Simulation summary

According to HSE, ZrTe$_{2}$ (zirconium ditelluride) (space group Fd$\bar{3}$m, cubic) (on the lattice of TiTe2) has a D(E) averaged from about 0.4 eV below to about 0.4 eV above E$_{F}$ of 0.172 states/eV per atom.

According to r²SCAN, Mg$_{3}$BN$_{3}$ (magnesium boron nitride) (space group P4/mmm, tetragonal) (-3% biaxial strain in the (001) plane) has an E$_{strain}$ of 20.17 meV per atom and an avg. in-plane stress (+ = tension) of -10.56 GPa.

At the HSE level, TaAlSeCl$_{4}$ (space group C2, monoclinic) (on the lattice of TaGaSeCl4) shows a theoretical direct band gap of 1.644 eV.

According to GGA-PBEsol, ZnGa$_{2}$STe$_{2}$Se (space group P1, triclinic) (+1.6% biaxial strain in the (100) plane) (remark: doubtful) has a relative permittivity ε$_{r}$ (electronic contribution, averaged over directions) of 9.128 and an orientationally averaged refractive index in the long-wavelength limit of 3.021.

At the SCAN+rVV10 level, Nb$_{4}$CuIn (space group I422, tetragonal) shows a theoretical electronic band gap of 0.00 eV.

At the optB88-vdW level, Cr$_{2}$MoRh$_{9}$ (space group P$\bar{3}$m1, trigonal) shows a magnetic moment of 0.26 μB/atom.

At the r²SCAN level, Hf4AsGaN2 (space group P-6m2) shows a ρ$_{calc}$ of 11.99 g/cm^3, a mean nearest-neighbour distance of 2.393 Å, a unit-cell parameter a of 3.310 Å, a lattice parameter c of 12.94 Å and an average nearest-neighbor distance at the 12-coordinate As site of 2.992 Å.

At the GGA-PBEsol level, TiZrZn2 (space group Fm-3m) (remark: doubtful: two programs disagree under PBEsol) shows an electron-phonon coupling parameter of 0.071.

According to GGA-PBEsol, K$_{2}$LaYTe$_{4}$ (space group P2/m, monoclinic) has an orientationally averaged effective hole mass (harmonic average) of 0.401 m_e, a Hill shear modulus of 16.69 GPa, a polycrystalline Young's modulus (Hill) of 41.85 GPa, a highest zone-center phonon frequency of the computed cell of 166.8 cm-1, a Poisson's ratio (Hill) of 0.254 and a polycrystalline longitudinal sound velocity of 3.276 km/s.

According to HSE, K$_{2}$Na$_{2}$SeTe (space group P4mm, tetragonal) has a theoretical direct band gap of 2.717 eV.

According to vdW-DF3-opt2, NaCdPTe$_{4}$ (space group I$\bar{4}$, tetragonal) has an atomic volume of 36.6 A^3/atom.

At the vdW-DF2 level, RbK2ScBr6 (space group R3) shows an atomic volume of 39.1 A^3/atom.